We ran LAK on Hf₂O₈TiW in C222 (remark: doubtful: it includes the strain energy of another functional's geometry) and found that its enthalpy of formation is -3.27 eV/atom.
When Co₆FeMn₅ in Cmmm is calculated with MEAM (force field), the Hill shear modulus is 41.17 GPa, the modulus of elasticity (Hill average) is 114.9 GPa, the ν_VRH is 0.395, the longitudinal wave velocity of the polycrystalline aggregate is 5.353 km/s, the speed of sound (shear waves, polycrystal) is 2.228 km/s and the Θ_D (elastic) is 333.3 K.
We ran DFT-r2SCAN on Co₂TaV in P2₁/m and found that its density is 11.21 g/cm^3, its average nearest-neighbor distance is 2.416 Å, its a-axis length is 4.839 Å, its b is 3.848 Å, its lattice parameter c is 5.847 Å and its β angle of the conventional unit cell is 107.9 °.
When MnCd2 in P4/mmm (on the lattice of MnAl2) is calculated with DFT-PBEsol, the net magnetization is 0.74 μB/atom.